crystal & space group & case & functional & remark & result \\
\hline
T-phase (P42/nmc) Hf$_{0.5}$Zr$_{0.5}$O$_2$ (110) film with 6 layers of metal ions and vacuum on both sides & - & clean film at a biaxial strain of -1.5%, Hf planes alternating with Zr planes, indexed to a 3.6 × 3.6 × 5.2 Å bulk cell & r²SCAN+rVV10 & this method missed its lab check; it may have no barrier to the lower form; only metastable & expansion (+) or contraction (−) of the 1–2 cation layer spacing relative to bulk (numbering starts at the outermost layer, both faces averaged) 2.7 %; expansion (+) or contraction (−) of the 2–3 cation layer spacing relative to bulk (numbering starts at the outermost layer, both faces averaged) 1.0 %; expansion (+) or contraction (−) of the 3–4 cation layer spacing relative to bulk (numbering starts at the outermost layer, both faces averaged) 0.6 % \\
bare Ru(0001) slab & - & bis(ethylcyclopentadienyl)ruthenium adsorbed on a full inhibitor layer of benzotriazole (bound by benzotriazole → C6H5N3*; 1.9 per nm²), less one molecule per cell,, A = 1.57 nm², P = 10 Pa & transition-state theory on rev-vdW-DF2//r²SCAN+rVV10 & not checked against measurements; with estimated vibrations & log10 of the fractional coverage of physisorbed or chemisorbed intact molecules in equilibrium with the gas at 250 °C, not counting reactions -1.7 \\
surface reaction CH$_2$CN(ads) + O(ads) → CHCN(ads) + OH(ads) on Co(0001) & - & - & harmonic transition-state theory on optB88-vdW//rev-vdW-DF2 & the same calculation in rev-vdW-DF2 missed its lab check on barriers & common logarithm of the rate constant of the forward reaction in s⁻¹ per site, at 200 °C and unit coverages 0.5; common logarithm of the rate constant of the forward reaction in s⁻¹ per site, at 300 °C and unit coverages 2.6; common logarithm of the rate constant of the forward reaction in s⁻¹ per site, at 400 °C and unit coverages 4.1; log10 of the reverse rate constant in s⁻¹ at 300 °C, per site at unit coverages 6.6 \\
an isolated pair of neutral Na and In atoms & - & lowest electronic state found, head-on collision, by centre-of-mass energy & scalar-relativistic Hartree-Fock & not checked against measurements & minimum approach distance at an energy of 1 eV 2.316 Å; minimum approach distance at an energy of 3 eV 1.994 Å; minimum approach distance at an energy of 10 eV 1.581 Å; minimum approach distance at an energy of 30 eV 1.276 Å; minimum approach distance at an energy of 100 eV 0.998 Å; minimum approach distance at an energy of 300 eV 0.744 Å \\
the gas-phase dissociation Bi(SiH3) → Bi + SiH3 & - & - & ωB97M-V//ωB97X-D3(BJ) & not checked against measurements & dissociation energy at 0 K 2.07 eV \\
an isolated pair of neutral O and Pd atoms & - & lowest electronic state found, spin-unrestricted & scalar-relativistic r²SCAN & - & difference between the numbers of majority- and minority-spin electrons at 0.5 Å 2; difference between the numbers of majority- and minority-spin electrons at 0.6 Å 2; difference between the numbers of majority- and minority-spin electrons at 0.7 Å 2; difference between the numbers of majority- and minority-spin electrons at 0.8 Å 2; difference between the numbers of majority- and minority-spin electrons at 0.9 Å 2; difference between the numbers of majority- and minority-spin electrons at 1 Å 2 \\
β-trisilicon tetranitride & P6$_3$/m & manganese at the silicon position (Mn$_\text{Si}$), most stable geometry for each charge state & HSE06 & the supercell may bias an open shell's anisotropy; not checked against measurements & change in formation energy per unit tensile biaxial strain in the (001) plane for charge state -2 with the Fermi level at the valence band maximum -257 meV/%; strain derivative of the defect formation energy for uniaxial stress along [100] (tensile strain positive), charge state -2, E$_F$ at the VBM, minimum over defect orientations -112 meV/%; maximum strain derivative of the defect formation energy over orientations, uniaxial tension along [100], charge state -2, Fermi level at the VBM -27 meV/% \\
amorphous InGaZnO_x (In/Ga/Zn molar ratio 2/1/1) & - & O atom (bonded to 3 In and 1 Ga; 2.72 Å from the defect) at an O vacancy (charge +2; the missing O was bonded to 1 In and 2 Ga; nearest metals In at 2.1 Å, Ga at 2.6 Å, Ga at 2.7 Å, Zn at 3.2 Å and In at 3.3 Å) & r2SCAN & not checked against measurements; a learned potential made the glass; without the cell's charged background, about 0.2 eV higher per unit of positive charge; with the core hole its sign may differ & initial-state contribution to the O 1s binding energy shift from the average over O atoms in the defect-free film 0.59 eV; defect-induced initial-state shift in the O 1s binding energy of the same atom 0.14 eV \\
hydroxylated α-cristobalite SiO$_2$(101) with 4.9 single silanols per nm² & - & reaction O-GaMe2* + H2O + H2O → O-GaMe(OH)* + CH4 + H2O (co-reactant's ligand exchange; following O-H* + GaMe3 → O-GaMe2* + CH4; the grafted Ga is bonded to one O and one OH of the surface), 1.63 nm² simulation cell & r²SCAN+rVV10 & - & net Bader charge of the reacting Ga atom at the saddle point 1.66 e; net Bader charge of the reacting C atom at the saddle point -0.53 e \\
the gas-phase reaction InMe2(NEtMe) → InHMe2 + MeN=CHMe & - & - & PBE0-D3(BJ) & not checked against measurements & ΔH‡ (298 K), one step 127.1 kJ/mol; entropy of activation at 298 K and 1 bar (one step) -14 J/(mol K) \\
amorphous InGaZnO4 & - & O atom (bonded to 1 In and 3 Zn; 3.74 Å from the defect) at an O vacancy holding one H (charge -1; as H on metal; the missing O was bonded to 1 In and 3 Zn; nearest metals Zn at 1.7 Å, Zn at 1.9 Å, Zn at 2.6 Å, In at 3.1 Å and Ga at 3.3 Å) & LAK on r²SCAN geometries & such values missed their lab check; a learned potential made the glass; metals trap two of the electrons, and in HSE06 such forms are almost never as stable as charge +1 & ¹⁷O quadrupolar coupling constant C_Q -2.30 MHz \\
the reaction Mo(N(CH3)2)2(NH2)* → Mo(N(CH3)2)2* + NH2* on Mo/N-terminated β-Mo2N(001) & - & - & rev-vdW-DF2 & this method missed its lab check & forward barrier E$_a$,fwd, referenced to the adsorbed reactant 0.70 eV \\
h-boron nitride & - & carbon at the boron position (C$_\text{B}$), at the measured lattice, charge 0, spin 1/2, about C3v symmetry, nucleus: N with 3 B at 1.44 to 1.45 Å, 3.24 Å from the atom with the most spin & HSE06 & - & isotropic hyperfine parameter A$_{iso}$ of ¹⁴N 0.74 MHz; ¹⁴N dipolar HFCC A$_{dip}$ (A∥ = A$_{iso}$ + 2A_dip) 0.18 MHz; e²Qq/h (¹⁴N) -0.09 MHz; spin density integrated over the atom's Voronoi cell 0.005 electrons \\
gas-phase ion-pair formation e⁻ + InMe(SiH3) → In(SiH3)⁺ + CH3⁻ + e⁻ & - & - & r²SCAN-D4//ωB97X-D3(BJ) & not checked against measurements & thermochemical reaction threshold ΔE(0 K) 8.45 eV \\
rutile-type TiO$_2$ with 2 Sc and 1 W substituted on the Ti sublattice per 8-formula-unit cell & - & lowest-energy config. found, stress = 0, s.g. Imm2, ideal-rutile axes a ≤ b & LDA & the same calculation in PBEsol on the r2SCAN+rVV10 structure missed its lab check & a-axis high-frequency permittivity ε$_∞$ 6.46; bb component of the electronic dielectric tensor 6.46; optical permittivity ε$_∞$ along c 7.37 \\
a shorted capacitor of tetragonal (P4mm) PbTiO3 (001) between SrO-ended SrRuO3(001) electrodes & - & 17 cation planes thick, ending in TiO2, cubic perovskite SrRuO3 strained to fit the film, abrupt single-domain model, with Hf in place of all the outermost cations at its top interface, at the bottom electrode & TASK on r²SCAN+rVV10 geometries & the same calculation in r2SCAN+rVV10 missed its lab check; sensitive to spin; a band edge is near the Fermi level in r2SCAN+rVV10, so carriers may spill into the film; carriers spilled into the film in r2SCAN+rVV10, so barriers and fields reflect a pinned band edge, not the interface; includes any change in the interface's bonding & electron barrier change ΔΦ$_n$ upon polarization switching (away from the electrode minus toward it) 2.34 eV \\
Cl atom adsorbed on bare RuO$_2$(110) & - & adsorbate density 0.85 nm^-2 & r²SCAN+rVV10 & the slab's magnetism is unchecked; the slab's magnetism is probably much exaggerated & net Bader charge of the adsorbate -0.43 e; Φ(with adsorbate) − Φ(without adsorbate) 0.51 eV; absolute net spin population of the adsorbate from Hirshfeld analysis 0.15 μB \\
gas-phase reaction SiFCl3 → SiFCl2 + Cl & - & - & ωB97M(2)//PBE0-D3(BJ) & - & BDE_298 470.2 kJ/mol \\
the reaction (EtCp)* → cyclo[C(CHCH3)CHCHCHCH]* + H* on Ru/Si-terminated CsCl-type RuSi(110) & - & - & harmonic transition-state theory on RPBE//rev-vdW-DF2 & - & log10 of the forward rate coefficient in s⁻¹ at 200 °C 8.8; log10 of the forward rate coefficient in s⁻¹ at 300 °C 9.6; log10 of the forward rate coefficient in s⁻¹ at 400 °C 10.2; log10 of the reverse rate constant in s⁻¹ at 300 °C, per site at unit coverages 9.9 \\
magnesium monoxide (MgO) & - & iron at the magnesium position (Fe$_\text{Mg}$) & HSE06 & this method missed its lab check on levels & emission FWHM at room temperature for electron capture in charge state +1 0.77 eV \\
hydroxylated rutile SnO2(110), with 4.7 terminal OH and 4.7 bridging OH per nm², after adsorbing 0.8 HF per nm² & - & in-plane supercell area: 1.29 nm2 & HSE06//r²SCAN+rVV10 & sensitive to the slab's thickness & vacuum-level shift ΔE$_{vac}$ from the unmodified surface, with the slab-interior potential as reference 0.10 eV \\
Mo1 N1 Ta1 & P4/nmm & geometry optimized at the r²SCAN level & r²SCAN + Boltzmann transport with a constant mean free path & not checked against measurements; the lattice has imaginary phonons at 295 K in one or more functionals & transverse ordinary magnetoresistance Δρ/ρ$_0$ (three-axis mean, B × mean free path = 100 T·nm) 1.4 %; transverse ordinary magnetoresistance Δρ/ρ$_0$ (three-axis mean, B × mean free path = 1000 T·nm) 36 %; longitudinal Lorentz-force magnetoresistance Δρ/ρ$_0$ (three-axis mean, B × mean free path = 100 T nm) 0.63 %; longitudinal Lorentz-force magnetoresistance Δρ/ρ$_0$ (three-axis mean, B × mean free path = 1000 T nm) 6.6 % \\
bare monoclinic WO$_3$(001) substrate & - & ordered monolayer of the sulfonic acid C18H38O3S (R-SO3H → RSO3* + H*, R = octadecyl, H* on a surface anion), 2-molecule cell, 3.69 molecules/nm² & optB88-vdW on rev-vdW-DF2 geometries & this kind of calculation missed its lab check; such changes were mostly too negative & work function shift relative to the uncoated surface, from the vacuum potential step in the absence of band bending 0.00 eV \\
tetragonal (P42/nmc) ZrO2 with Zn on 3.12% of the cation sites and compensating vacancies on 1.56% of the O sites & - & clamped to the polar phase's (001) plane at -2% biaxial strain, in its own lowest orientation, one quasi-random Zr31ZnO63 cell & LDA & not checked against measurements & pseudocubic lattice parameter, shortest axis 4.913 Å; intermediate pseudocubic lattice constant 5.101 Å; longest cell edge in the pseudocubic setting 5.122 Å \\